DFT results

According to r²SCAN+D3(BJ)-ATM, a two-dimensional crystal of monoclinic MoReS₄ (No. 6) (layer count 2) has a cleavage energy of 0.3 J/m².

According to r²SCAN, rhombohedral Zn₁₇BS₁₈ (No. 160) (remark: doubtful: the moment doesn't fit the electron count, so bands are partly filled on this k-mesh) has a largest spin moment on one atom of 0.104 μB.

At the HSE level, tetragonal VMoPt₁₄ (No. 123) shows a density of states within about 0.4 eV of the Fermi level of 0.700 states/eV per atom, a spin polarisation near the Fermi level of 7.87 % and a largest spin moment on one atom of 1.899 μB.

According to B1WC, neutral indium on the antimony site (next to 4 In) in orthorhombic ordered In₀.₇₅Al₀.₂₅As₀.₅Sb₀.₅ (No. 25) (cell size N_atoms = 32) (remark: doubtful) has a net spin moment of the cell of 0.001 μB.